Calculated properties

crystal	symmetry	system	theory	remark	result
orthorhombic ZrPbO$_3$	-	Re substitutional on Pb, on the 4h site with 8 O neighbours at a mean 2.73 Å	G0W0@r²SCAN + r²SCAN relaxation energies	spin-orbit coupling matters here, and is left out; less sure for a partly filled d or f shell; a charge may not be stable; the host's gap is unsure; not converged with the cell's size; not checked against measurements	(2-/3-) defect level above the top of the valence band 3.15 eV
iron atom replacing tellurium in a free-standing 2H-MoTe$_2$ monolayer	-	-	r²SCAN+rVV10	not checked against measurements	formation energy of the neutral defect with bcc Fe and solid Te as references 3.18 eV
wurtzite GaN	-	Mg substitutional on Ga complexed with a Li substitutional on Ga, net spin 1 μB at charge -2 and 0 μB at charge -3	r²SCAN	the pair isn't bound at some charges; such values missed their lab check	relaxation energy in charge state -2, from the equilibrium geometry of charge state -3 0.46 eV; Huang–Rhys S of the final charge state -2 after a vertical transition at the geometry of charge state -3 10; 1D effective phonon energy ħΩ, charge -2, -2/-3 CCD 37 meV; relaxation energy in charge state -3, from the equilibrium geometry of charge state -2 0.66 eV; Huang–Rhys S of the final charge state -3 after a vertical transition at the geometry of charge state -2 13; 1D effective phonon energy ħΩ, charge -3, -2/-3 CCD 45 meV
amorphous InGaZnO$_4$ after 7.7 per nm² O-to-2 F replacements on the bare surface	-	recoil ejection of InF from the surface, kick along the outward normal to the group InF as a whole with ligands that it shared with its neighbours, which has 2 In-O, 3 In-F and 1 F-Zn bonds to the surface and whose In lies 1.78 Å below the highest atom, 1.16 nm² cell at 0 K	r²SCAN	not checked against measurements; a learned potential made the glass	energy required to fully detach neutral InF without re-optimisation of either fragment 9.36 eV
hydroxylated beta-Ga$_2$O$_3$ (010) surface with 5.8 terminal and 5.8 bridging OH groups per square nanometre	-	reaction O-H* + Sn(OMe)4 → O-Sn(OMe)3* + MeOH (first ligand exchange), 1.37 nm² cell	ωB97M-V//r²SCAN+rVV10	not checked against measurements	reaction energy from separated reactants to separated products -0.80 eV; reaction energy at the most stable site found, from separated reactants to separated products -2.96 eV; pre-desorption reaction energy, from separated reactants to adsorbed products -2.23 eV; E$_{des}$ of the gaseous product 1.43 eV
pseudomorphic Si0.5Ge0.5 on Si(001)	-	Ge atom (bonded to 1 Si at 2.41 Å and 2 Ge at 2.46 to 2.52 Å; 2.1 Å from the defect's centre; 6.2 Å into the Si0.5Ge0.5 from the interface) at a Si vacancy (charge -1; spin moment 1 μB; 4.9 Å into the Si0.5Ge0.5 from the interface) in a stack	HSE06 ΔSCF	atoms' shifts narrowly missed their lab check; one small model of the interface; the mean of any spin-split line	Ge 2p core-level shift relative to the same atom in the defect-free structure -0.73 eV
Si$_{0.5}$Ge$_{0.5}$(100)-2×1 with 1 ML of H (one on every dimer atom)	-	N atom (bonded to H, and to Si of the surface) of intact adsorbed NH, coverage 0.82 per nm²	PBEsol ΔSCF on r²SCAN+rVV10 geometries	not checked against measurements; one random arrangement of the alloy; at best metastable, as a reacted form is lower; a bond of the surface opens	N 1s BE shift from N with 3 bonded H neighbors in NH$_3$ vapor -4.84 eV
(101) surface of α-cristobalite SiO$_2$ with 4.9 Q³ silanols/nm²	-	band of the Si-O stretch of OH bonded to Si (mixed with the motion of the slab's own bonds; the higher in wavenumber of 2 such; one mode per cell) at the reacting site before the step O-HfCl3* + O → O-HfOCl2* + Cl (earlier: HfCl4 binds at O-H and loses Cl as HCl), 1.6 nm² cell	rev-vdW-DF2	such values missed their lab check in r2SCAN+rVV10	harmonic vibrational frequency 966 cm-1
N on O's site with added H near the interface of amorphous SiO2 on amorphous InGaZnO4	-	6.5 Å into the amorphous InGaZnO4 from interface 1	HISS	one site in one model; the passivant doesn't stay bonded at the defect; includes a wider rearrangement of the stack; an unsure charge correction; not checked against measurements	energy required to remove the H atom to a free neutral atom at fixed defect charge +2 3.01 eV
amorphous Si2N2O with 1.7 NH2, 3.4 OH and 3.4 NH per nm²	-	etch step (*O)Si(OH)3 + H2O(g) → *OH + Si(OH)4(g) (H2O breaking the last Si-O back bond; once the site has reacted with 2 H2O), at the Si that starts bonded to O at 1.62, O at 1.62, O at 1.63 and O at 1.63 Å, whose 1.62 Å bond breaks, 1.18 nm² cell	r²SCAN+rVV10	its edge-sharing tetrahedra may be unusually reactive; one patch of a glass that a learned potential made; one site of one small amorphous model; the surface is metastable, as it has a lower form	highest occupied eigenvalue of the reacted slab, referenced to the vacuum level, with no gas-phase products present -6.07 eV; E$_{LUMO}$ of the reacted slab (E$_{vac}$ = 0, any gas product removed) -1.59 eV; Δμ$_⊥$ per cell (outward positive, post-step minus pre-step surface, any gas product gone) -0.14 e Å
reaction Ti(N(CH3)2)3(Cp)* → Ti(N(CH3)2)3* + (Cp)* on Si/Ti-terminated C54-TiSi2(131) (axes a < b < c)	-	-	harmonic transition-state theory on rev-vdW-DF2	this method missed its lab check on barriers	common logarithm of the rate constant of the back reaction in s⁻¹ per site, at 300 °C and unit coverages -12.2; base-10 logarithm of the reactive sticking coefficient at 300 °C 0.0
otherwise hydrogen-terminated Si(110) surface	-	band of the bend of SiH bonded to three Si (2 modes per cell) at the reacting site after the step NH3(g) → NH2* + H* (at two bonded surface atoms (bare Si and bare Si)), 1.3 nm² cell	r²SCAN+rVV10	not checked against measurements; the product may have lower forms	surface-normal component of the infrared intensity per cell 1.6 km/mol
2H-AlN	-	Ir substitutional on Al, net spin 2 μB at charge 0 and 3 μB at charge -1	HSE06	such values missed their lab check	relaxation energy in charge state 0, from the equilibrium geometry of charge state -1 0.92 eV; Huang–Rhys S of the final charge state 0 after a vertical transition at the geometry of charge state -1 46; 1D effective phonon energy ħΩ, charge 0, 0/-1 CCD 16 meV; relaxation energy in charge state -1, from the equilibrium geometry of charge state 0 1.03 eV; Huang–Rhys S of the final charge state -1 after a vertical transition at the geometry of charge state 0 48; 1D effective phonon energy ħΩ, charge -1, 0/-1 CCD 18 meV
fluorinated MgO(111), with 13.1 bridging F per nm²	-	band of the antisymmetric Mg-F stretch of F bonded to three Mg (mixed with the Mg-F stretch of F bonded to three Mg; motion of the slab's own bonds; 15 modes per cell), 0.9 nm² cell	PBEsol	not checked against measurements; rough, from few k-points	infrared band strength per cell, summed over the two in-plane axes 5000 km/mol
the transition state for diffusion of F into the Si/Ti-terminated Ti5Si3(0001) surface	-	2.1 F atoms/nm², between its most stable site up to 2.15 Å deep and that 2.15 to 4.3 Å deep	rev-vdW-DF2	-	F vib. freq. (fixed host, lower of 2 modes ⊥ to path) 392 cm-1; frozen-host vibration frequency of the fluorine atom for the harder of its two modes transverse to the path 396 cm-1
In-Ga-Zn oxide (amorphous, 1:4:1 metal atomic ratio)	-	O atom (bonded to 3 Ga; 2.51 Å from the defect) at an O vacancy holding two H (charge 0; as two H on metals; the missing O was bonded to 1 In, 1 Ga and 1 Zn; nearest metals Zn at 2.1 Å, Ga at 2.2 Å, In at 2.6 Å, Ga at 2.8 Å and Zn at 3.1 Å)	HSE06 on r²SCAN geometries	such values missed their lab check; a learned potential made the glass	nuclear quadrupole coupling constant C_Q of ¹⁷O 4.57 MHz
gas-phase abstraction from AlH(CH$_3$)$_2$ by CF$_3$ to form Al(CH$_3$)$_2$ and CHF$_3$	-	-	r²SCAN-D4//ωB97X-D3(BJ)	the same calculation in ωB97M-V missed its lab check on activation energies	activation enthalpy ΔH‡ at 298 K for the doublet pathway from isolated reactants -10.6 kJ mol⁻¹
CoSi$_2$	Fm$\bar{3}$m, No. 225	Ca diffusion via vacancies, on Si's site, paired with a vacancy of Si	PBEsol on r²SCAN geometries	the same calculation in r2SCAN missed its lab check; an upper bound	Q at fixed vacancy concentration 0.15 eV
diffusion of the interstitial O along the coincidence interface of C54 TiSi2(001) with Ru(0001)	-	matched at 1:3 surface cells, rotated by 29.9°, Ru strained by 2% and 1.4%, with a the shortest axis and c the longest	r²SCAN	this method missed its lab check; an idealized interface	E$_{segr}$ vs the same defect in bulk TiSi$_2$ (<0 = bound) -0.56 eV
cerium-doped HfO$_2$, antipolar orthorhombic phase (Pbca), dopant concentration 12.5% of cation sites	-	clamped to the polar phase's (111) plane at +2% biaxial strain, in its own lowest orientation, one quasi-random Hf28Ce4O64 cell	HSE06 on r²SCAN+rVV10 geometries	not checked against measurements	total energy difference with respect to the Pca2_1 ferroelectric film 7.5 meV per formula unit
H$_2$ on the (0001) surface of ruthenium precovered with 2.9 PF$_3$ species per nm²	-	1.02 nm² cell	r²SCAN+rVV10//rev-vdW-DF2	the same calculation in rev-vdW-DF2 missed its lab check on clean surfaces; it may split as it lands	change in E$_{ads}$ with respect to the pristine surface (positive = less strongly bound) -0.01 eV
(0001) surface of β-Si$_3$N$_4$ with 6.0 F/nm² and 6.0 NH/nm²	-	Zr atom (bonded to 4 Cl, and to F of the surface) of intact adsorbed ZrCl4, coverage 0.67 per nm²	r²SCAN ΔSCF on r²SCAN+rVV10 geometries	not checked against measurements; less sure for a transition metal in a compound	initial-state contribution to the zirconium 3d5/2 chemical shift from zirconium with 4 bonded chlorine neighbours in ZrCl$_4$ vapour -0.23 eV
Cu	Fm$\bar{3}$m, No. 225	(111) cleavage with Sn replacing Cu atoms at the fracture plane, 18.09 Sn per nm² or 1 per primitive cell of the plane, neutral cell, cut between atomic planes 2.06 Å apart, with Sn on the relaxed surface after cleaving	r²SCAN	-	q$_{Bader}$(Sn) 0.05 e; nearest-neighbour Sn-Sn distance 2.527 Å; height h_Sn above the highest host surface atom 2.49 Å
cubic GaP	-	Cr substitutional on Ga, charge 0, spin 3/2, about C3v symmetry, nucleus: Cr with 4 P at 2.36 to 2.38 Å, part of the defect and with the most spin	PBEsol on HSE06 geometries	-	spin-up minus spin-down electron count in the atom's Voronoi cell 2.986 electrons